{"compound": "C at the 52.2° Σ75 (3 -4 0)/(2 -11 10) asymmetric GB in bcc W", "system": "lowest arrangement found, 2.66 solute atoms per nm²", "method": "r2SCAN meta-GGA", "minimum C-W distance [Å]": 2.01, "mean Bader charge QB per C impurity atom [e]": -1.57, "mean volume of the Voronoi polyhedra centred on solute carbon atoms [Å^3]": 11.2}